Calculated properties

formula; space group; system; method; remark; result; lab value
orthorhombic FeCoNi2; #47; -; revPBE; -; magnetic moment per atom 1.4 μB/atom; -
Zr3CN; R3c; -1% biaxial strain in the (10-10) plane; PET-OMAD-S (machine-learned potential); -; "ΔE vs. the undeformed cell 2.901 meV per atom; mean in-plane stress σ∥ (positive = tensile) -3.279 GPa"; -
Mo4FeSe8; F-43m; -; GGA-PBE; -; computed E_gap 0.0 eV; -
Mg5STe4; R3m; -; GGA-PBE; -; electron effective mass m* 0.23 m_e; -
trigonal hafnium ditelluride (HfTe2); #164; -; PBE+D3(BJ); -; "density of states within about 0.2 eV of the Fermi energy 0.295 states/eV per atom; ⟨vF⟩ 5.126 10⁵ m/s"; -
monoclinic ordered PtSi0.25Ge0.75; #6; +3% (100) biaxial strain, out-of-plane dimension fixed; LDA+SOC; -; density of states within about 0.2 eV of the Fermi energy 0.321 states/eV per atom; -
hexagonal diplatinum silicide (Pt2Si); #194; -; GGA-PBE; -; "density ρ 15.21 g/cm3; mean nearest-neighbour (NN) spacing 2.521 Å; length of lattice vector a 4.090 Å; avg. 1NN shell distance (Pt site) 2.832 Å"; Pt2Si (I4/mmm): density = 16.268 g/cm³ (X-ray)
beta-silicon nitride; #176; biaxial ε∥ = +2.25%, (11-20) plane; GGA-PBEsol; -; "reciprocal of the direction-averaged inverse hole effective mass 0.999 m_e; ΔE vs. the undeformed cell 14.96 meV per atom; mean in-plane stress σ∥ (positive = tensile) 10.02 GPa"; -
monoclinic Co2Ag2Al3; #8; +2% [001] uniaxial strain; GGA-PBE; -; "longest Ag bond length in the first coordination shell 3.274 Å; avg. transverse strain εT -0.636 %"; -
ferroelectric LiNbO3; R3c; +2.4% uniaxial strain along [0001]; HSE06@PBE; -; computed direct gap Eg,dir 5.493 eV; unstrained LiNbO3 (R3c): smallest direct gap = 4.3 eV (single crystal, 298 K, direct transition)
HfPtS2Te2; -; atomically thin sheet, +2% in-plane uniaxial strain perpendicular to the shortest lattice vector; GGA-PBE; -; density of states within about 0.2 eV of the Fermi energy 0.227 states/eV per atom; -
Ba2FeNbO6; P4/mmm; -; LDA+U; not the ground state; magnetic moment per atom 0.5 μB/atom; -